According to PBEsol ΔSCF on r2SCAN+rVV10 geometries, a C atom (bonded to 3 H and N; one of 8 alike) of intact adsorbed Ti(NMe2)4 on Mo(110), with half a layer of O in threefold hollows (2×1) (coverage 0.89 per nm²) (remark: not checked against measurements; at best metastable, as a reacted form is lower) has a core-level C 1s binding-energy shift (relative to C bonded to 3 H and N in gaseous Ti(NMe2)4, a mean over 8 such atoms, after adding the adsorbate-free surface's work function) of -0.62 eV.
At the TASK level, an As vacancy near the heterointerface of In₀.₅Ga₀.₅As grown pseudomorphically on InP(001) (in the In₀.₅Ga₀.₅As, 0.8 Å away from interface 1) (remark: one site in one model; one charge is only metastable; the same calculation in HSE06 missed its lab check) shows a transition level above valence band of In0.5Ga0.5As (+3/+2) of -0.29 eV, a transition level above valence band of In0.5Ga0.5As (+3/+1) of -0.51 eV, a transition level above valence band of In0.5Ga0.5As (+2/+1) of -0.73 eV, a transition level above valence band of In0.5Ga0.5As (-1/-2) of 1.17 eV and a transition level above valence band of In0.5Ga0.5As (-2/-3) of 1.23 eV.
According to HSE06, an As(N)-V(N) pair in hexagonal gallium nitride (M_tot = 0 μ_B at q = +3, M_tot = 1 μ_B at q = +2, metastable state at q = +2) (remark: one charge is never the lowest (negative U); such values missed their lab check) has a relaxation energy (charge +3, from the geometry of charge +2) of 0.81 eV, a Huang Rhys factor (charge +3, from the geometry of charge +2) of 38, an effective phonon energy (charge +3, along the +3/+2 configuration coordinate) of 18 meV, a relaxation energy (charge +2, from the geometry of charge +3) of 0.92 eV, a Huang Rhys factor (charge +2, from the geometry of charge +3) of 41 and an effective phonon energy (charge +2, along the +3/+2 configuration coordinate) of 20 meV.
At the RPBE on r2SCAN geometries level, cadmium diffusion by exchange with a vacancy in platinum dialuminide (Fm3̄m) (substitutional on the Al site, paired with an Al vacancy, chemical potentials limited by the elemental phases or spontaneous vacancy formation, competing compounds neglected) (remark: the same calculation in r2SCAN missed its lab check; diffusion in real samples may be far faster) shows an activation energy of diffusion with equilibrium vacancies (Pt-rich) of 1.51 eV and an activation energy of diffusion with equilibrium vacancies (Al-rich) of 2.83 eV.
At the r2SCAN level, O at the coincidence interface of Rh(111) with N-terminated WC-type TaN(0001) (substituting for Rh 1.2 Å from the interface plane, one solute atom per 1.00 nm², matched at 16:13 surface cells, rotated by 13.9°, TaN strained by 1.5% and 1.5%) (remark: not checked against measurements; an idealized interface, with no sites tried inside the TaN; the solute relaxes over 1 Å off that site) shows a segregation energy from an interstitial site in bulk Rh (negative if bound) of -0.54 eV.
At the r2SCAN+rVV10 level, the etch step (*O)SiF3 + H(g) → *OH + SiF3(g) (H• breaking the last Si-O back bond, from the O side; once the site has reacted with 1 HF) on (0001) face of alpha-quartz SiO₂ bearing 9.7 geminal silanols per square nanometer (1.44 nm² surface cell) shows a zero-point correction to the reaction energy (from the separated reactants to the separated products) of 0.22 eV.
At the DD-RSH-CAM level, Ga on Si's site in ZrSiO4 (I41/amd) shows a distance from the Ga atom to its nearest neighbour, O (charge +1) of 1.73 Å, a displacement of the Ga atom from the lattice site (charge +1) of 0.33 Å, a distance from the Ga atom to its nearest neighbour, O (charge 0) of 1.76 Å, a displacement of the Ga atom from the lattice site (charge 0) of 0.22 Å, a distance from the Ga atom to its nearest neighbour, O (charge -1) of 1.80 Å and a displacement of the Ga atom from the lattice site (charge -1) of 0.00 Å.
According to harmonic transition-state theory on rev-vdW-DF2, the reaction Rh(hfac)(CO)2* → Rh(CO)2* + hfac* on Rh(211) precovered with 5.6 CO per nm² (1.78 nm² cell, hfac: hexafluoroacetylacetonate) (remark: this method missed its lab check on clean surfaces' barriers; the barrier may be too high, as the path starts above the reactants' lowest state; DFT didn't follow the whole path; may be too fast, as any rise to the separated fragments isn't counted) has a log10 of the forward rate constant in s⁻¹ (200 °C) of 0.8, a log10 of the forward rate constant in s⁻¹ (300 °C) of 3.0, a log10 of the forward rate constant in s⁻¹ (400 °C) of 4.6 and a log10 of the reaction probability per collision from the gas (300 °C, if the layer doesn't block it) of 0.0.
According to HSE06, an O vacancy near the interface of HfO₂/SiO₂ on Si(110) (0.2 Å past interface 1, in the a-SiO₂ film covering the top (110) face of Si, site's bonded neighbours: 2 Si) (remark: one site in one model; one charge is only metastable; not converged with the cell's size; this method missed its lab check) has a vertical level above valence band of Si (charge -2 to -1) of 0.99 eV, a relaxation energy after the vertical transition (charge -2 to -1) of 0.34 eV and a mass-weighted displacement ΔQ between the charge states (-1/-2) of 2.9 amu^½ Å.
According to ωB97M-V/SMD//B3LYP-D4, OH⁻-mediated Si–P bond cleavage in Si(OH)₃–PH₂ in water, a cluster model of phosphorus-doped silicon (3 additional explicit water molecules, 1 M etchant, associative mechanism) (remark: this method missed its lab check) has a Gibbs energy barrier at 25 °C (largest rise from the reactants or any minimum reached first) of 52.2 kJ/mol, a log10 of the Eyring rate per bond in s⁻¹ (25 °C, 1 mol/L of etchant) of 3.6 and a log10 of the second-order Eyring rate constant per bond in L mol⁻¹ s⁻¹ (25 °C, dilute limit) of 5.9.
According to r2SCAN ΔSCF on r2SCAN+rVV10 geometries, an N atom (in C6H18N3Zr; bonded to 2 C and Zr; one of 2 alike) of the adsorbed product of the step O-H* + Zr(NMe2)4 → O-Zr(NMe2)3* + HNMe2 on hydroxylated monoclinic HfO2(-111), with 2.3 terminal OH, 2.3 bridging OH and 2.3 H2O per nm² (coverage 0.76 per nm²) (remark: its lab check passed, but had no case like this; the product may have lower forms) has a core-level N 1s binding energy (from the vacuum level of the adsorbate-free surface, calibrated to one measured line) of 402.51 eV.
At the r2SCAN ΔSCF on r2SCAN+rVV10 geometries level, an N atom (bonded to 2 C and Hf, and to Si of the surface; one of 2 alike) of intact adsorbed Hf(NEtMe)4 on p(2×2) asymmetric-dimer reconstruction of clean Si(100) (areal coverage of 0.42 per square nanometer) (remark: not checked against measurements) shows a core-level N 1s binding-energy shift (relative to N bonded to 2 C and Hf in gaseous Hf(NEtMe)4) of 1.46 eV, an initial-state part of the N 1s shift (relative to N bonded to 2 C and Hf in gaseous Hf(NEtMe)4) of 3.04 eV and a final-state (screening) part of the N 1s shift (relative to N bonded to 2 C and Hf in gaseous Hf(NEtMe)4) of -1.58 eV.
According to optB88-vdW on rev-vdW-DF2 geometries, an ordered monolayer of the phosphonic acid C7H9O3P (R-PO(OH)2 → RPO3H* + ½ H2, R = benzyl) on clean Pt(111) (remark: not checked against measurements; a small difference, which magnifies errors) has a reaction energy per added molecule (on going from 4.28 to 5.00 per nm², negative if favourable) of -0.2 eV.
According to LDA, a bilayer of GaSe-type GaInSe2 (Se-Ga-In-Se from the bottom) on SnSe2 in AbC AbbA stacking (stacking written from the bottom layer up, anion sites capitalized, lattice mismatch fully accommodated by strain) (remark: not checked against measurements) has a computed band gap of 0.43 eV.
According to r2SCAN-D4//ωB97X-D3(BJ), the HfI₃ + GeH₃I abstraction channel of the gas-phase HfI₄ + GeH₃ reaction (remark: the same calculation in ωB97M-V missed its lab check on transition metals' reaction enthalpies; strong spin-orbit coupling is left out) has a reaction enthalpy at 298 K of 69.4 kJ/mol.
According to ωB97M-V/SMD//B3LYP-D4, the first transition state in the aqueous oxidation of the Si-H bond of Si(SiH3)(OH)2-H (a cluster model of silicon) by H2SO5 (3 further explicit waters, etchant at 1 mol/L, its parts already together, multistep oxidation; at this point: Si-O forms and H transfer) has a Si-H Wiberg bond order (bond to the leaving group) of 0.86, an intrinsic atomic orbital charge on the central Si of 1.21 e, an intrinsic atomic orbital charge on the leaving H of -0.18 e and a Si-O Wiberg bond order (forming bond) of 0.30.
According to PBEsol, gold as a solute on the (100) face of copper (Fm3̄m) (surface: vicinal (9 1̄ 1), unreconstructed, step direction: [011], terrace width: 11.4 Å, line density: 1 Au per 7.6 Å of step, site: step foot, top layer, substituting Cu) has a height above the unrelaxed step edge of -1.53 Å, an offset from the unrelaxed step edge towards the lower terrace of 1.42 Å and a shortest Au-Cu distance of 2.53 Å.
According to LAK on r2SCAN geometries, a Ga atom (neighbours O at 1.90, 1.90, 1.90 and 1.95 Å; H at 1.72 Å; nearest metal Ga at 2.98 Å; 1.72 Å from the defect) at interstitial H (charge -1; as H on metal; nearest metals Ga at 1.7 Å, In at 1.9 Å, In at 2.9 Å, In at 3.2 Å and Ga at 3.6 Å) in amorphous In-Ga oxide (In:Ga = 2:1) (remark: such values missed their lab check; a learned potential made the glass; usually not the lowest form at this charge) has a quadrupole coupling C_Q of ⁷¹Ga of 10.9 MHz and a field-gradient asymmetry η of 0.86.
According to LC-ωPBE-D3(BJ)/SMD//B3LYP-D4 with no outer waters, the reaction [CoI(H₂O)₅]⁺ + I⁻ ⇌ [CoI₂(H₂O)₄] + H₂O in aqueous solution (remark: the same calculation in ωB97M-V/SMD missed its lab check; the method's mean absolute error on like measurements is 10.4 log units) has a log10 of the binding constant at 25 °C of 2.0.
According to r2SCAN on HSE06 geometries, a S(C)-Hᵢ pair in diamond (carbon) (charge 0, spin 1/2, about Cs symmetry, nucleus: S with 1 H at 1.28 Å and 4 C at 1.71 to 1.78 Å, part of the defect and with the most spin) (remark: the isotropic part lacks core polarization) has an isotropic ³³S hyperfine coupling a of 87.4 MHz and an axial ³³S hyperfine coupling b (A∥ = a + 2b) of 25.5 MHz.
At the G0W0@ωB97X-D3(BJ)//ωB97X-D3(BJ) level, gaseous Sr(OH)2 (name: dihydroxostrontium) shows a binding energy of occupied level 1 (counted from the highest, with levels of like energy grouped) of 9.4 eV.
At the HSE06 level, an Al(Si)-Mg(Si) pair in beta-silicon nitride (most favourable atomic arrangement for each defect charge) (remark: the pair may not be bound; the supercell may bias an open shell's anisotropy; not checked against measurements) shows a transition level above the valence band top at a hydrostatic volume change of -1.5% (-1/-2) of 1.500 eV, a transition level above the valence band top at a hydrostatic volume change of +1.5% (-1/-2) of 1.317 eV, a transition level above the valence band top at -2% biaxial strain in the (001) plane (-1/-2) of 1.387 eV, a transition level above the valence band top at +2% biaxial strain in the (001) plane (-1/-2) of 1.491 eV, a transition level above the valence band top at -1% strain under uniaxial stress along [100] in the most favourable orientation (-1/-2) of 1.384 eV and a transition level above the valence band top at +1% strain under uniaxial stress along [100] in the most favourable orientation (-1/-2) of 1.411 eV.
According to HSE06, B on Si's site with added H near the interface of pseudomorphic Si0.75Ge0.25 on Si(001) (located in Si, interface 1 at a distance of 7.5 Å) (remark: one site in one model; shallow levels aren't counted) has a stable charge across the gap of Si0.75Ge0.25 of 0.00 e.
According to HSE06, chlorine incorporated in place of oxygen in an amorphous In-Ga-O network (In-to-Ga ratio of 1 to 1) (at an O site with original bond lengths of 1.84 and 1.86 Å (Ga–O) and 2.08 Å (In–O)) (remark: a learned potential made the glass; not checked against measurements; one site in one model; a lower form exists; includes a lasting rearrangement of the glass) has a Fermi level, counted upwards from the conduction band minimum, at which the ion takes two electrons and parts into a neutral O vacancy and a distant ion (charge +1) of 0.50 eV.